At the r²SCAN with HSE06's shift level, amorphous Ge47Se40Te13 (remark: a learned potential made the glass) shows an index of refraction (n) for 1550 nm light of 3.782.

At the r²SCAN with HSE06's shift level, amorphous Ge25Sb25Se28Te22 (remark: a learned potential made the glass) shows an index of refraction (n) for 1550 nm light of 4.233.

According to r²SCAN with HSE06's shift, amorphous Si25Ge23Te52 (remark: a learned potential made the glass) has an index of refraction (n) for 1550 nm light of 3.794.

At the r²SCAN with HSE06's shift level, amorphous Ge17In6Ga5Te72 (remark: a learned potential made the glass) shows an index of refraction (n) for 1550 nm light of 4.197.

At the r²SCAN with HSE06's shift level, amorphous As36Ga19Se45 (remark: a learned potential made the glass) shows an index of refraction (n) for 1550 nm light of 3.000.

According to r²SCAN with HSE06's shift, amorphous Sb28Ge21Si6Te45 (remark: a learned potential made the glass) has an index of refraction (n) for 1550 nm light of 4.732.

According to r²SCAN with HSE06's shift, amorphous As31Ge5Se64 (remark: a learned potential made the glass) has an index of refraction (n) for 1550 nm light of 2.749.

According to r²SCAN with HSE06's shift, amorphous As31Ge16Se53 (remark: a learned potential made the glass) has an index of refraction (n) for 1550 nm light of 2.773.

According to r²SCAN with HSE06's shift, amorphous Ge32S39Te29 (remark: a learned potential made the glass) has an index of refraction (n) for 1550 nm light of 2.881.

According to r²SCAN with HSE06's shift, amorphous Sb24Ge8S68 (remark: a learned potential made the glass) has an index of refraction (n) for 1550 nm light of 2.508.

According to r²SCAN with HSE06's shift, amorphous Ge22As19Se31Te28 (remark: a learned potential made the glass) has an index of refraction (n) for 1550 nm light of 3.240.

At the r²SCAN with HSE06's shift level, amorphous Ge29Sb27S28Se16 (remark: a learned potential made the glass) shows an index of refraction (n) for 1550 nm light of 3.870.